Q: What does rev-vdW-DF2//r²SCAN+rVV10 give for the reaction O-H* + SiMe3(NMe2) → O-SiMe3* + HNMe2 (SiMe3(NMe2) = (dimethylamino)trimethylsilane) on disordered RuO2 layer on Ru(0001), with 3.8 OH per nm² (a model of ruthenium's native oxide) (1.57 nm² cell) (remark: not checked against measurements; its electronic state is in doubt; one patch of a glass that a learned potential made; other bonds change too)?
A: The adsorbed-product state energy with respect to the isolated reactants is -2.14 eV, the E(separated products) − E(separated reactants) is -0.78 eV and the ΔE_des (gaseous product) is 1.36 eV.

Q: What does RPBE//rev-vdW-DF2 give for the reaction RuO4* → RuO3* + O* on Ru(0001) precovered with 5.9 CO per nm² (1.02 nm² cell)?
A: The transition-state energy relative to the gas-phase reactant is -1.33 eV.

Task: estimate the B2GP-PLYP-D3(BJ)//ωB97X-D3(BJ) result for the gas-phase dissociative electron attachment e⁻ + c-C4H2F4 → C4H2F3⁻ (SMILES F[C]1C=CC1(F)F) + F (parent molecule: 3,3,4,4-tetrafluorocyclobutene) (remark: not checked against measurements).
Answer: thermochemical threshold E_th(0 K) 3.69 eV

Q: What does CCSD(T)//ωB97X-D3(BJ) give for gaseous MoOBr (name: bromooxomolybdenum) (remark: not checked against measurements; a ground state's spin is unsure)?
A: The adiabatic EA is 1.55 eV and the anion vertical electron detachment energy (VEDE) is 1.55 eV.

Q: What does r²SCAN+rVV10 give for wurtzite-type Al0.83Sc0.17N with lanthanum substituted on 2.08% of the cation sites (stress-free, one quasi-random Al39Sc8LaN48 cell, lowest unconstrained path found for polarization reversal in 48 formula units) (remark: not checked against measurements)?
A: The polarization switching barrier is 73.1 meV per formula unit.

Task: estimate the ωB97M-V//PBE0-D3(BJ) result for the gas-phase reaction MgCp(OMe) → MgCp + OMe (remark: not checked against measurements).
Answer: ΔH_diss(298 K) of the bond 395.6 kJ/mol, ΔG (298 K, 1 bar) 351 kJ/mol, ΔG (500 K, 1 bar) 317 kJ/mol and ΔG (700 K, 1 bar) 283 kJ/mol

Q: What does PBEsol give for the [1-10]-oriented step edge on the (110) face of RuAl (space group No. 221) (unreconstructed, one layer high, from the vicinal (5 5 -1) surface with terraces 14.9 Å wide, lowest-energy edge termination in PBEsol at midway chemical potentials, whose least coordinated atom is Al with 7 neighbours, with 0.5 more Al atoms per period than the crystal and its terraces would have, for the Ru atom with 11 neighbours within 3.09 Å)?
A: The outward displacement from the bulk position normal to the vicinal surface is 0.05 Å, the mean signed deviation of bond lengths from their bulk values is 0.4 % and the centroid of the occupied d-projected DOS with respect to E_F is -1.91 eV.

Task: estimate the HSE06 on r²SCAN geometries result for an O atom (bonded to 1 In and 3 Zn at 1.98 to 2.13 Å) in In-Zn-O in the amorphous phase (In:Zn at. ratio 1:3) (defect-free, quenched sample 2) (remark: such values missed their lab check; a learned potential made the glass).
Answer: ¹⁷O quadrupolar coupling constant C_Q -1.66 MHz